r²SCAN+rVV10 gives amorphous Hf64Lu36 oxide (remark: a learned potential made the glass; this method failed its lab check; its conductivities tend to be low) an Allen–Feldman thermal conductivity κAF at 300 K of 0.801 W/m·K and a 300 K thermal diffusivity of 0.320 mm²/s.
r²SCAN+rVV10 predicts that a-Si33As9Te58 (at.%) (remark: a learned potential made the glass; this method failed its lab check; its conductivities tend to be low) has an Allen–Feldman thermal conductivity κAF at 300 K of 0.121 W/m·K and a 300 K thermal diffusivity of 0.109 mm²/s.
r²SCAN+rVV10 predicts that amorphous Sb39Te61 (remark: a learned potential made the glass; this method failed its lab check; its conductivities tend to be low) has an Allen–Feldman thermal conductivity κAF at 300 K of 0.161 W/m·K and a 300 K thermal diffusivity of 0.141 mm²/s.
r²SCAN+rVV10 gives a-(In2O3)0.786(SiO2)0.107(ZnO)0.107 (remark: a learned potential made the glass; this method failed its lab check; its conductivities tend to be low) an Allen–Feldman thermal conductivity κAF at 300 K of 0.760 W/m·K and a 300 K thermal diffusivity of 0.309 mm²/s.
r²SCAN+rVV10 gives a-(ZrO2)0.953(Y2O3)0.047 (remark: a learned potential made the glass; this method failed its lab check; its conductivities tend to be low) an Allen–Feldman thermal conductivity κAF at 300 K of 1.08 W/m·K and a 300 K thermal diffusivity of 0.420 mm²/s.
r²SCAN+rVV10 predicts that a-La0.59Hf0.41O1.08N0.42 (remark: a learned potential made the glass; this method failed its lab check; its conductivities tend to be low) has an Allen–Feldman thermal conductivity κAF at 300 K of 0.732 W/m·K and a 300 K thermal diffusivity of 0.341 mm²/s.
r²SCAN+rVV10 gives a-Ge29Sb14Se57 (at.%) (remark: a learned potential made the glass; this method failed its lab check; its conductivities tend to be low) an Allen–Feldman thermal conductivity κAF at 300 K of 0.173 W/m·K and a 300 K thermal diffusivity of 0.125 mm²/s.
r²SCAN+rVV10 predicts that a-(Al2O3)0.535(HfO2)0.425(La2O3)0.039 (remark: a learned potential made the glass; this method failed its lab check; its conductivities tend to be low) has an Allen–Feldman thermal conductivity κAF at 300 K of 1.01 W/m·K and a 300 K thermal diffusivity of 0.407 mm²/s.
r²SCAN+rVV10 gives a-C42B33H25 (2.004 g/cm3) (remark: a learned potential made the glass; this method failed its lab check; its conductivities tend to be low) an Allen–Feldman thermal conductivity κAF at 300 K of 1.28 W/m·K and a 300 K thermal diffusivity of 0.603 mm²/s.
r²SCAN+rVV10 predicts that amorphous Si50Al25P25 oxide (remark: a learned potential made the glass; this method failed its lab check; its conductivities tend to be low) has an Allen–Feldman thermal conductivity κAF at 300 K of 0.864 W/m·K and a 300 K thermal diffusivity of 0.486 mm²/s.
r²SCAN+rVV10 predicts that amorphous Sb27Ge19Se54 (remark: a learned potential made the glass; this method failed its lab check; its conductivities tend to be low) has an Allen–Feldman thermal conductivity κAF at 300 K of 0.162 W/m·K and a 300 K thermal diffusivity of 0.120 mm²/s.
r²SCAN+rVV10 predicts that a-(SiO2)0.421(CaO)0.409(Al2O3)0.17 (remark: a learned potential made the glass; this method failed its lab check; its conductivities tend to be low) has an Allen–Feldman thermal conductivity κAF at 300 K of 0.931 W/m·K and a 300 K thermal diffusivity of 0.444 mm²/s.
r²SCAN+rVV10 predicts that a-(Al2O3)0.613(P2O5)0.126(SiO2)0.198(B2O3)0.063 (remark: a learned potential made the glass; this method failed its lab check; its conductivities tend to be low) has an Allen–Feldman thermal conductivity κAF at 300 K of 1.07 W/m·K and a 300 K thermal diffusivity of 0.500 mm²/s.
r²SCAN+rVV10 predicts that a-(In2O3)0.412(Ga2O3)0.269(MgO)0.202(ZnO)0.118 (remark: a learned potential made the glass; this method failed its lab check; its conductivities tend to be low) has an Allen–Feldman thermal conductivity κAF at 300 K of 0.804 W/m·K and a 300 K thermal diffusivity of 0.313 mm²/s.
r²SCAN+rVV10 gives a-(HfO2)0.52(SrO)0.19(SiO2)0.18(ZrO2)0.11 (remark: a learned potential made the glass; this method failed its lab check; its conductivities tend to be low) an Allen–Feldman thermal conductivity κAF at 300 K of 0.666 W/m·K and a 300 K thermal diffusivity of 0.296 mm²/s.
r²SCAN+rVV10 predicts that a-(Ta2O5)0.54(SiO2)0.206(TiO2)0.206(Ga2O3)0.048 (remark: a learned potential made the glass; this method failed its lab check; its conductivities tend to be low) has an Allen–Feldman thermal conductivity κAF at 300 K of 0.671 W/m·K and a 300 K thermal diffusivity of 0.312 mm²/s.